Simulation summary

* cubic Au in Fm-3m: PBE D(E) averaged from about 0.2 eV below to about 0.2 eV above E_F 0.285 states/eV per atom, average Fermi velocity 13.68 10⁵ m/s, VRH shear modulus G 20.59 GPa, E_Hill 58.66 GPa, single-crystal elastic constant C11 142.1 GPa, single-crystal elastic constant C12 123.7 GPa; vs experimental value: shear modulus 28.2 GPa (polycrystal), Young's modulus 80 GPa, C11 186 GPa (single crystal, 298 K, adiabatic), C12 157 GPa (single crystal, 298 K, adiabatic)
* GeBiGaS4 in I-4m2, at 1.5 GPa: vdW-DF-cx D(E) averaged from about 0.2 eV below to about 0.2 eV above E_F 0.122 states/eV per atom
* monoclinic In2Ag2Si in Cm, at 16 GPa: PBEsol D(E) averaged from about 0.2 eV below to about 0.2 eV above E_F 0.326 states/eV per atom
* orthorhombic TiTaO4 in Cmmm, constrained to the TaNbO4 lattice: PBE D(E) averaged from about 0.2 eV below to about 0.2 eV above E_F 0.462 states/eV per atom, near-E_F spin polarization 36.89 %, largest local spin magnetic moment μ_spin 0.382 μ_B